According to r²SCAN, substitutional Al on an In site near the amorphous HfO<sub>2</sub>/amorphous In<sub>2</sub>O<sub>3</sub> interface (3.0 Å into the a-In<sub>2</sub>O<sub>3</sub> from interface 1) (remark: one site in one model; the glass itself may hold the carrier; the same calculation in HSE06 missed its lab check) has a Fermi level above the amorphous In<sub>2</sub>O<sub>3</sub> VBM at which charge states +2 and 0 have equal formation energy of 0.74 eV.